clean C54-TiSi2(001) with adsorbed Cr(CO)6 (coverage 0.64 per nm², intact) was studied in r2SCAN+rVV10 (remark: the thin slab distorts; the surface is metastable, as it has a lower form), where its d_min(Cr_ads-Si_surf) equals 2.55 Å, its d_min(C_ads-Ti_surf) equals 2.18 Å, its d_min(C_ads-Si_surf) equals 1.90 Å, its d_min(O_ads-Ti_surf) equals 1.88 Å, its largest Cr-C bond length change upon adsorption equals 0.322 Å and its largest C-O bond length change upon adsorption equals 0.250 Å.